Calculated properties

Within r2SCAN, EuPdIn4 (space group Cmcm) is found to have a magnitude of the Pd quadrupole coupling constant of 28.1 MHz and a highest zero-field quadrupole resonance frequency of the Pd nuclei of 8.35 MHz.
tetragonal HfPdTaTi (space group P4mm, #99) was studied in r2SCAN, where its single-crystal elastic constant C11 equals 171 GPa, its single-crystal elastic constant C12 equals 172 GPa, its single-crystal elastic constant C13 equals 143 GPa, its single-crystal elastic constant C33 equals 167 GPa, its single-crystal elastic constant C44 equals 77.2 GPa and its single-crystal elastic constant C66 equals 73.7 GPa.
trigonal As2Cs2PbS6 (space group P-3m1, #164) was studied in r²SCAN+rVV10, where its main component V_zz of the EFG tensor at Cs equals 0.52 ×10²¹ V/m², its EFG asymmetry (Cs) equals 0.00, its magnitude of the Cs quadrupole coupling constant equals 0.043 MHz, its highest zero-field quadrupole resonance frequency of the Cs nuclei equals 0.009 MHz, its main component V_zz of the EFG tensor at Pb equals -4.12 ×10²¹ V/m² and its EFG asymmetry (Pb) equals 0.00.
tetragonal AlCo2Ir2MgTi2 (space group P-4m2, #115) was studied in r2SCAN, where its mean Bader effective charge Q_B of Mg equals 1.59 e, its mean Bader effective charge Q_B of Ti equals 1.49 e, its mean Bader effective charge Q_B of Co equals -0.67 e, its mean Bader effective charge Q_B of Ir equals -2.62 e and its mean Bader effective charge Q_B of Al equals 1.99 e.
Within r2SCAN, MgCoIrGa (space group F-43m) is found to have a V/N of 13.6 Å3/atom.
Within r²SCAN+rVV10, rhombohedral PaSe6Tl8 (space group R-3, #148) is found to have a formation energy relative to the convex hull of 22 meV atom⁻¹, a cohesion energy of 3.47 eV per atom, a density of 8.14 g/cm^3 and a SOC-corrected formation energy of -0.619 eV per atom.
Within r²SCAN+rVV10, orthorhombic AgCs2S4Ta (space group Fddd, #70) is found to have an a-axis hole effective mass of 0.89 mₑ, a hole effective mass along the b axis of 3.6 mₑ and an effective hole mass along the crystallographic c axis of 36 mₑ.
Within r2SCAN, tetragonal Cr4FeV5 (space group P4/mmm, #123) is found to have a total magnetic moment per atom of 0.25 Bohr magnetons per atom.
rhombohedral BiCsSSe (space group R3m, #160) was studied in r²SCAN+rVV10, where its mean energy of the filled selenium 4p states measured from the valence band edge equals -1.43 eV, its S 3p electron count per atom (filled states) equals 4.9 and its mean energy of the filled sulfur 3p states measured from the valence band edge equals -1.61 eV.
Rb8OBr3Cl3 (space group R-3m) was studied in r²SCAN+rVV10 shifted to the HSE06 gap, where its refractive index n (λ → ∞) equals 1.55, its high-frequency dielectric constant equals 2.40, its index of refraction at 589 nm equals 1.58, its long-wavelength birefringence equals 0.003, its refractive-index anisotropy at 589 nm equals 0.003 and its Abbe number equals 21.
Sm3CoGaS7 (space group P63) was studied in r2SCAN, where its separation of the two highest valence bands in the VBM spin channel equals 0.01 eV.
K5Zr2F13 (space group C2/m) was studied in r2SCAN, where its hole effective mass along the b axis equals 10 mₑ.
Within r²SCAN+U+rVV10, orthorhombic Br5K2LiMn (space group Cmc21, #36) is found to have a main component V_zz of the EFG tensor at Li of 0.099 ×10²¹ V/m², an EFG asymmetry (Li) of 0.20, a magnitude of the Li quadrupole coupling constant of 0.096 MHz, a highest zero-field quadrupole resonance frequency of the Li nuclei of 0.048 MHz, a main component V_zz of the EFG tensor at Mn of -0.80 ×10²¹ V/m² and an EFG asymmetry (Mn) of 0.75.
orthorhombic AsBa3P (space group Cmmm, #65) was studied in r²SCAN+rVV10, where its formation energy from the elements equals -1.19 eV per atom.
cubic CoO6Sr2Ti (space group Fm-3m, #225) was studied in r²SCAN+U, where its mean Bader atomic volume of strontium equals 14.8 Å³, its mean Bader atomic volume of cobalt equals 6.5 Å³, its mean Bader atomic volume of titanium equals 6.7 Å³ and its mean Bader atomic volume of oxygen equals 11.6 Å³.
Within r²SCAN+rVV10, rhombohedral AgK4Pu3Se8 (space group R-3m, #166) is found to have a degree of spin polarization of the current of 100 %.